First-principles data

When trigonal magnesium aluminum tin oxide MgAl2SnO6 (space group P-3m1, no. 164) (-3% biaxial strain parallel to (0001)) is calculated with r2SCAN+D3(BJ), the theoretical direct gap Eg,dir is 0.650 eV.

When orthorhombic tin zirconium titanium oxide Sn2ZrTiO6 (space group Pmm2, no. 25) (+1% uniaxial deformation along [001]) is calculated with HSE03, the theoretical direct gap Eg,dir is 2.651 eV.